{"formula": "CH2C on Al-terminated ZrAl3(110) with the ZrAl₃-type (D0₂₃) structure", "xc": "rev-vdW-DF2", "shortest interfacial C–Al bond, adsorbate C to surface Al [angstrom]": 1.96, "shortest interfacial C–Zr bond, adsorbate C to surface Zr [angstrom]": 2.44, "adsorbate C–C bond length [angstrom]": 1.40, "carbon–hydrogen bond length in the adsorbate [angstrom]": 1.10}
{"formula": "CH3 adsorbed on Al-terminated Al3Ti(110) precovered with 10.7 C per nm²", "case": "1.4 nm² cell", "xc": "rev-vdW-DF2", "remark": "the surface itself rearranges; the layer rearranges into a lower form than its reference; the layer has a lower arrangement that the search missed; may include a further rebuilding of the surface", "shortest interfacial C–Al bond, adsorbate C to surface Al [angstrom]": 1.97, "carbon–hydrogen bond length in the adsorbate [angstrom]": 1.10}
{"formula": "CH2N adsorbed on Al-terminated Ni2Al3(10-11)", "xc": "rev-vdW-DF2", "shortest interfacial C–Al bond, adsorbate C to surface Al [angstrom]": 2.03, "shortest interfacial N–Al bond, adsorbate N to surface Al [angstrom]": 1.92, "carbon–hydrogen bond length in the adsorbate [angstrom]": 1.10, "carbon–nitrogen bond length in the adsorbate [angstrom]": 1.51}